Computed values

compound	symmetry	theory	result
InAlSb2	R3m	DFT (PBE)	energy relative to the ordered P-4m2 structure 7.852 meV per atom
InGaSeTe	P42/mcm	DFT (PBE)	energy relative to the ordered Fmmm structure 0.850 meV per atom